First-principles data

Crystal, Case, Theory, Remark, Base-10 logarithm of the oxidized-TiN-to-SiO2 uptake rate ratio at 150 °C, Base-10 logarithm of the oxidized-TiN-to-SiO2 uptake rate ratio at 250 °C, Base-10 logarithm of the oxidized-TiN-to-SiO2 uptake rate ratio at 350 °C
"TiN(111) with a full O layer on the sites of the next N layer and one third of the O terminated by H, versus amorphous SiO2 (4.1 OH/nm²)", "initial uptake of dicarbonyl(methylcyclopentadienyl)(nitrosyl)molybdenum with no inhibitor, precursor pressure of 10 Pa", transition-state theory on rev-vdW-DF2//r²SCAN+rVV10 (no better than guessing on published processes), "this method missed its lab check on sticking probabilities; first steps on ideal surfaces, not a film's selectivity; one patch of a glass that a learned potential made; the slab has a lower form; this approach missed its lab check on selectivity; uptake on oxidised TiN may be too low", 0.4, 0.2, 0.0